Calculations on PtCu2Ni4 [P-1] with PBEsol yield a formation energy per atom of -0.01 eV per atom.
With PBEsol, we obtain for BiAgF4 [P4/mmm] a formation energy per atom of -1.89 eV per atom.
With SCAN+rVV10, we obtain for Ba2SrV3O9 [P-3m1] (remark: doubtful: it includes the strain energy of another functional's geometry) a formation energy per atom of -3.11 eV per atom.
With AM05, we obtain for Al3GaSbPAs2 [Amm2] a formation energy per atom of -0.32 eV per atom.
With BLYP, we obtain for NiIrSrSb2 [P4/nmm] (remark: doubtful: it includes the strain energy of another functional's geometry) a formation energy per atom of -0.47 eV per atom.
Calculations on Au4Sr5Ge [P4/mmm] with r²SCAN+SOC (remark: doubtful: it includes the strain energy of another functional's geometry) yield a formation energy per atom of -0.72 eV per atom.
With vdW-DF2, we obtain for Ti2VS3 [P6322] a formation energy per atom of -1.21 eV per atom.
Calculations on Cd3Ag2Au4 [C2/m] with HSE06 yield a formation energy per atom of -0.16 eV per atom.